Q: What does hybrid DFT (HSE06) give for oxygen interstitial near the heterointerface of an amorphous HfO$_{2}$ film on amorphous InGaZn$_{4}$O$_{7}$ (interface 1, depth 1.9 Å into a-HfO$_{2}$, CN(Hf) = 2 and CN(O) = 1 for charge +2, CN(Hf) = 4 for charge -2) (remark: one site in one model; the glass itself may hold the carrier; this method missed its lab check)?
A: The E$_{t}$ − E$_{v}$ (0/-2), a-InGaZn$_{4}$O$_{7}$ is 1.76 eV, the E$_{C}$ − E$_{t}$ (0/-2, a-InGaZn$_{4}$O$_{7}$) is 0.71 eV, the E$_{t}$ − E$_{v}$ (0/-2), a-HfO$_{2}$ is 1.52 eV and the E$_{C}$ − E$_{t}$ (0/-2, a-HfO$_{2}$) is 4.03 eV.

Task: estimate the TASK result for hydrogen interstitial near the heterointerface of an amorphous Al$_{2}$O$_{3}$ film on amorphous InGaZn$_{4}$O$_{7}$ (host a-Al$_{2}$O$_{3}$, depth from interface 1: 3.9 Å, bonded neighbors: 1 O at q = +1, 2 Al at q = -1) (remark: one site in one model; a metastable level in HSE06; the same calculation in HSE06 missed its lab check).
Answer: E$_{t}$ − E$_{v}$ (0/-1), a-InGaZn$_{4}$O$_{7}$ 0.73 eV